Simulation summary

Q: What does DFT-PBEsol give for cubic PbTiO3 [Pm-3m]?
A: The D_calc is 8.366 g/cm^3, the average nearest-neighbor distance ⟨dNN⟩ is 2.121 Å, the lattice constant a is 3.918 Å and the mean Pb-site bond distance (CN = 12) is 2.771 Å.
In the lab, it shows a = 3.961 Å (cubic perovskite). In the lab, PbTiO3 (P4mm) shows a density of 7.72 g/cm³ (ceramic).